Crystal, Space group, Method, Permittivity at 633 nm (ε1), Permittivity at 633 nm (ε2)
IrCuZn3, "C2/m, no. 12", DFT (r2SCAN), -4.4, 19
YCu2Ge, "Cmcm, no. 63", DFT (r2SCAN), 5.9, 21
FePt, Pmma, DFT (r2SCAN), 2.6, 28
NiCu2Au4, "I4/mmm, no. 139", DFT (r2SCAN), -7.8, 19
Sc3Zr, "P-6m2, no. 187", DFT (r2SCAN), 2.0, 23
BaPd4Ga8, "I4/mmm, no. 139", DFT (r2SCAN), -2.8, 26
Ba3Ir2Ga4, "C2/m, no. 12", DFT (r2SCAN), 0.64, 14
La4Pt3Ag, "Pmm2, no. 25", DFT (r2SCAN), 0.41, 10
RuPtCuSi, F-43m, DFT (r2SCAN), 0.23, 17
ZrRuP, Pnma, DFT (r2SCAN), 6.8, 27
Y4Pt3Si, "Pmm2, no. 25", DFT (r2SCAN), 0.26, 17
Sc6Pd2In, Immm, DFT (r2SCAN), -4.8, 18
V4AuGeC2, P-6m2, DFT (r2SCAN), -4.4, 25
Ca4MgAg, P4/mmm, DFT (r2SCAN), -9.6, 4.1
Zr4GeN2, Cmcm, DFT (r2SCAN), -0.94, 19
Ca5LaPd6, "Cmmm, no. 65", DFT (r2SCAN), -10, 11
Y2NbNi9, "P4/mmm, no. 123", DFT (r2SCAN), 5.4, 38
Ba6Ga2NF, Fm-3m, r²SCAN+rVV10, 1.5, 9.9
BaAgGa2, "R-3m, no. 166", DFT (r2SCAN), -2.0, 8.9
Pt2ScO6, "P-31m, no. 162", DFT (r2SCAN), 6.1, 0.95
Sr2Pd2Bi3, "Cmcm, no. 63", r²SCAN+rVV10, -3.9, 13
CaHf2ZrN4, Imma, DFT (r2SCAN), -4.0, 2.8
YZnSi, "I41md, no. 109", DFT (r2SCAN), 5.8, 13
Zr3NiAl2C, "Fd-3m, no. 227", DFT (r2SCAN), -2.2, 20
Pd2HfGa, P63/mmc, DFT (r2SCAN), 3.3, 6.2
Y4SbTe2Se, "P2/m, no. 10", r²SCAN+rVV10, 1.4, 4.4
Sr2Nb2O5N, "P4/mmm, no. 123", DFT (r2SCAN), 2.3, 0.31
LaAu, "Cmcm, no. 63", DFT (r2SCAN), -9.6, 13
CaMgPd2, "P4/mmm, no. 123", DFT (r2SCAN), -8.7, 11
Ta2VAu2, I4/mmm, DFT (r2SCAN), 9.3, 21
Rh4SnGe3, Pm, DFT (r2SCAN), 6.1, 20
NaIr2Ga2, "P4/mbm, no. 127", DFT (r2SCAN), -3.3, 14